formula & symmetry & functional & result \\
\hline
ordered Cs1.5K0.5NpSe3 & C2/m, #12 & r2SCAN+rVV10 & average Cs Bader charge 0.78 e; average K Bader charge 0.79 e; average Np Bader charge 1.92 e; average Se Bader charge -1.16 e \\
CeMgI6 & P-31m, #162 & r2SCAN+rVV10 & average Ce Bader charge 1.84 e; average Mg Bader charge 1.67 e; average I Bader charge -0.58 e \\
Ba5Ge2Te2 & Cmce & r2SCAN+rVV10 & average Ba Bader charge 1.24 e; average Ge Bader charge -1.67 e; average Te Bader charge -1.43 e \\
Ti3MoC4 & I4/mmm, #139 & DFT-r2SCAN & average Ti Bader charge 1.78 e; average Mo Bader charge 1.58 e; average C Bader charge -1.73 e \\
Sr2MnTaO6 & P21/c, #14 & r2SCAN+U & average Sr Bader charge 1.63 e; average Mn Bader charge 1.87 e; average Ta Bader charge 2.97 e; average O Bader charge -1.35 e \\
YZnIn & P63mc, #186 & DFT-r2SCAN & average Y Bader charge 1.57 e; average Zn Bader charge -0.66 e; average In Bader charge -0.91 e \\
MgPt7Bi2P2 & I4/mmm, #139 & DFT-r2SCAN & average Mg Bader charge 1.67 e; average Pt Bader charge -0.52 e; average Bi Bader charge 0.68 e; average P Bader charge 0.31 e \\
Ca2PdSn & Amm2, #38 & DFT-r2SCAN & average Ca Bader charge 1.36 e; average Pd Bader charge -1.50 e; average Sn Bader charge -1.22 e \\